First-principles data

Formula, Symmetry, System, Theory, Remark, Result
C21H14BrClN2, P-1, sulfur-for-chlorine substitution, r2SCAN+rVV10 with HSE06 band edges, "Its formation energy is below zero at every Fermi level, so either the crystal takes up this defect in bulk, or a competing phase that would limit it isn't listed", "zero-phonon line for hole capture in charge state -1 2.19 eV; dFC (hole capture, initial charge state -1) 0.13 eV; avg. phonon energy (h⁺ capture at q = -1) 81 meV; classical barrier ΔEb for non-radiative hole capture in the -1 charge state 7.91 eV; PL peak position for radiative hole capture by the -1 charge state 2.06 eV; luminescence band width at 300 K for capture of a hole by the defect with charge -1 0.26 eV"
Mg8B5N10I, Imma, iodine vacancy, r2SCAN with HSE06 band edges, -, "zero-phonon line for hole capture in charge state 0 2.97 eV; dFC (hole capture, initial charge state 0) 0.70 eV; avg. phonon energy (h⁺ capture at q = 0) 57 meV; lower-bound Huang-Rhys factor for capture of a hole by the defect with charge 0 12.3; classical barrier ΔEb for non-radiative hole capture in the 0 charge state 1.85 eV; PL peak position for radiative hole capture by the 0 charge state 2.27 eV"